Task: estimate the r²SCAN+rVV10 result for a short-circuited Pt(001)/BaTiO₃(001)/Pt(001) capacitor with a tetragonal P4mm film (17 cation planes thick, ending in TiO2, fcc Pt strained to fit the film, abrupt single-domain model, with Al in place of all the outermost cations at its top interface, polarized toward the top interface, reached by spontaneous reversal from the opposite polarity, planes counted from the interface that the polarization points away from) (remark: not checked against measurements).
Answer: polar cation–anion offset (out of plane, cation plane no. 1) 0.03 Å, polar cation–anion offset (out of plane, cation plane no. 2) 0.10 Å, polar cation–anion offset (out of plane, cation plane no. 3) 0.11 Å, polar cation–anion offset (out of plane, cation plane no. 4) 0.09 Å, polar cation–anion offset (out of plane, cation plane no. 5) 0.11 Å and polar cation–anion offset (out of plane, cation plane no. 6) 0.09 Å

Q: What does r²SCAN+rVV10 give for the TiC(110)/w-AlN(0001)/TiC(110) heterostructure under short-circuit boundary conditions (8 cation planes thick, rock-salt TiC strained to fit the film, single domain, planes counted from the interface that the polarization points away from) (remark: not checked against measurements; an electrode reconstructed; an interface reacted)?
A: The polar cation–anion offset (out of plane, cation plane no. 1) is 0.77 Å, the polar cation–anion offset (out of plane, cation plane no. 2) is 0.58 Å, the polar cation–anion offset (out of plane, cation plane no. 3) is 0.58 Å, the polar cation–anion offset (out of plane, cation plane no. 4) is 0.58 Å, the polar cation–anion offset (out of plane, cation plane no. 5) is 0.58 Å and the polar cation–anion offset (out of plane, cation plane no. 6) is 0.58 Å.

Task: estimate the r²SCAN+rVV10 result for a short-circuited capacitor of tetragonal P4mm BaTiO₃(001) with O-terminated IrO₂(110) electrodes (11 cation planes thick, ending in BaO, rutile IrO2 strained to fit the film, single domain, polarity named as it started, planes counted from the interface that the polarization points away from) (remark: not checked against measurements; the film didn't stay uniform, so its phase and any polarization are only the starting ones; an interface reacted).
Answer: polar cation–anion offset (out of plane, cation plane no. 1) 0.53 Å, polar cation–anion offset (out of plane, cation plane no. 2) 0.18 Å, polar cation–anion offset (out of plane, cation plane no. 3) 0.05 Å, polar cation–anion offset (out of plane, cation plane no. 4) 0.10 Å, polar cation–anion offset (out of plane, cation plane no. 5) 0.08 Å and polar cation–anion offset (out of plane, cation plane no. 6) 0.10 Å

Task: estimate the r²SCAN+rVV10 result for a wurtzite Al₀.₆₇Sc₀.₃₃N(0001) capacitor with short-circuited Pt(111) electrodes (8 cation planes thick, ordered alloy with zigzag chains of the rarer cation, fcc Pt strained to fit the film, abrupt single-domain model, polarized from bottom to top, with one added N atom in the layer of cation plane 4 from the bottom, one per 55 Å², neutral cell, planes counted from the interface that the polarization points away from) (remark: not checked against measurements).
Answer: polar cation–anion offset (out of plane, cation plane no. 1) 0.47 Å, polar cation–anion offset (out of plane, cation plane no. 2) 0.56 Å, polar cation–anion offset (out of plane, cation plane no. 3) 0.56 Å, polar cation–anion offset (out of plane, cation plane no. 4) 0.52 Å, polar cation–anion offset (out of plane, cation plane no. 5) 0.48 Å and polar cation–anion offset (out of plane, cation plane no. 6) 0.48 Å

Task: estimate the r²SCAN+rVV10 result for ferroelectric orthorhombic (Pca2_1) Hf₀.₅Zr₀.₅O₂(111) sandwiched between short-circuited Pt(111) electrodes (6 cation planes thick, ordered alloy, fcc Pt strained to fit the film, abrupt single-domain model, polarization counted from cubic fluorite, polarized from bottom to top, with one O vacancy just under cation plane 6 from the bottom (by its place in the cubic fluorite), on a site that is threefold in the bulk, one per 45 Å², neutral cell, planes counted from the interface that the polarization points away from) (remark: not checked against measurements; an electrode reconstructed; the vacancy moved to another sort of site, and these values are for that one).
Answer: polar cation–anion offset (out of plane, cation plane no. 1) 0.12 Å, polar cation–anion offset (out of plane, cation plane no. 2) 0.16 Å, polar cation–anion offset (out of plane, cation plane no. 3) 0.16 Å, polar cation–anion offset (out of plane, cation plane no. 4) 0.16 Å, polar cation–anion offset (out of plane, cation plane no. 5) 0.16 Å and polar cation–anion offset (out of plane, cation plane no. 6) 0.23 Å

Task: estimate the r²SCAN+rVV10 result for a wurtzite AlN(0001) capacitor with short-circuited Pt(111) electrodes (8 cation planes thick, fcc Pt strained to fit the film, single domain, with 1/3 F added for each outermost cation at its top interface, polarized away from the top interface, planes counted from the interface that the polarization points away from) (remark: not checked against measurements; an interface reacted).
Answer: polar cation–anion offset (out of plane, cation plane no. 1) 1.03 Å, polar cation–anion offset (out of plane, cation plane no. 2) 0.59 Å, polar cation–anion offset (out of plane, cation plane no. 3) 0.59 Å, polar cation–anion offset (out of plane, cation plane no. 4) 0.59 Å, polar cation–anion offset (out of plane, cation plane no. 5) 0.59 Å and polar cation–anion offset (out of plane, cation plane no. 6) 0.59 Å

Task: estimate the r²SCAN+rVV10 result for a RuAl(110)/Pca2_1-Hf₀.₅Zr₀.₅O₂(001)/RuAl(110) heterostructure under short-circuit boundary conditions (8 cation planes thick, ordered alloy, CsCl-type RuAl strained to fit the film, abrupt single-domain model, polarization counted from cubic fluorite, with 1 O added for each outermost cation at its top interface, polarized away from the top interface, planes counted from the interface that the polarization points away from) (remark: not checked against measurements; an electrode reconstructed).
Answer: polar cation–anion offset (out of plane, cation plane no. 1) 0.29 Å, polar cation–anion offset (out of plane, cation plane no. 2) 0.27 Å, polar cation–anion offset (out of plane, cation plane no. 3) 0.29 Å, polar cation–anion offset (out of plane, cation plane no. 4) 0.29 Å, polar cation–anion offset (out of plane, cation plane no. 5) 0.29 Å and polar cation–anion offset (out of plane, cation plane no. 6) 0.29 Å

Task: estimate the r²SCAN+rVV10 result for a short-circuited Pd(001)/PbZr₀.₅Ti₀.₅O₃(001)/Pd(001) capacitor with a tetragonal P4mm film (17 cation planes thick, ending in PbO, ordered alloy, fcc Pd strained to fit the film, single domain, planes counted from the interface that the polarization points away from) (remark: not checked against measurements; an interface reacted).
Answer: polar cation–anion offset (out of plane, cation plane no. 1) 0.85 Å, polar cation–anion offset (out of plane, cation plane no. 2) 0.38 Å, polar cation–anion offset (out of plane, cation plane no. 3) 0.49 Å, polar cation–anion offset (out of plane, cation plane no. 4) 0.36 Å, polar cation–anion offset (out of plane, cation plane no. 5) 0.50 Å and polar cation–anion offset (out of plane, cation plane no. 6) 0.37 Å

Task: estimate the r²SCAN+rVV10 result for a wurtzite Al₀.₈₆Sc₀.₁₄N(0001) capacitor with short-circuited Al(111) electrodes (monodomain layer 8 cation planes thick, lower-fraction cation ordered into zigzag chains, abrupt junctions, fcc Al strained to be commensurate with the layer, plane index rising toward the interface P points to) (remark: not checked against measurements; an electrode reconstructed).
Answer: polar cation–anion offset (out of plane, cation plane no. 1) 0.54 Å, polar cation–anion offset (out of plane, cation plane no. 2) 0.56 Å, polar cation–anion offset (out of plane, cation plane no. 3) 0.57 Å, polar cation–anion offset (out of plane, cation plane no. 4) 0.56 Å, polar cation–anion offset (out of plane, cation plane no. 5) 0.56 Å and polar cation–anion offset (out of plane, cation plane no. 6) 0.56 Å

Q: What does r²SCAN+rVV10 give for the WSi₂(110)/w-AlN(0001)/WSi₂(110) heterostructure under short-circuit boundary conditions (8 cation planes thick, tetragonal WSi2 strained to fit the film, abrupt single-domain model, polarized from bottom to top, with one N moved from the film's outermost layer into the electrode at the bottom interface, one per 75 Å², neutral cell, planes counted from the interface that the polarization points away from) (remark: not checked against measurements; an electrode reconstructed)?
A: The polar cation–anion offset (out of plane, cation plane no. 1) is 0.56 Å, the polar cation–anion offset (out of plane, cation plane no. 2) is 0.59 Å, the polar cation–anion offset (out of plane, cation plane no. 3) is 0.59 Å, the polar cation–anion offset (out of plane, cation plane no. 4) is 0.59 Å, the polar cation–anion offset (out of plane, cation plane no. 5) is 0.59 Å and the polar cation–anion offset (out of plane, cation plane no. 6) is 0.59 Å.

Q: What does r²SCAN+rVV10 give for a wurtzite Al₀.₆₇Sc₀.₃₃N(0001) capacitor with short-circuited Mo(110) electrodes (8 cation planes thick, ordered alloy with zigzag chains of the rarer cation, bcc Mo strained to fit the film, abrupt single-domain model, with Ru in place of the metal of the electrode's first plane at its top interface, polarized away from the top interface, planes counted from the interface that the polarization points away from) (remark: not checked against measurements; an electrode reconstructed)?
A: The polar cation–anion offset (out of plane, cation plane no. 1) is 0.49 Å, the polar cation–anion offset (out of plane, cation plane no. 2) is 0.49 Å, the polar cation–anion offset (out of plane, cation plane no. 3) is 0.50 Å, the polar cation–anion offset (out of plane, cation plane no. 4) is 0.50 Å, the polar cation–anion offset (out of plane, cation plane no. 5) is 0.50 Å and the polar cation–anion offset (out of plane, cation plane no. 6) is 0.50 Å.